crystal  case  method  remark  Voronoi spin population of the atom [electrons]
monoclinic HfO2  C incorporated on the O sublattice complexed with Ti incorporated on the Hf sublattice (C_{O}–Ti_{Hf}), charge -1, spin 1/2, on the O site with 4 Hf at a mean 2.20 Å, about C1 symmetry, nucleus: C with 1 Ti at 1.98 Å and 3 Hf at 2.25 to 2.34 Å, part of the defect and with the most spin  r²SCAN on HSE06 geometries  this charge is never the stable one  0.692